First-principles data

Within r2SCAN+U, Fe3Mg8Cu9Sb4O27 (#150) is found to have a magnetisation with non-collinear order allowed of 0.00 T and a m_net per magnetic atom (spins free to rotate) of 0.00 μB.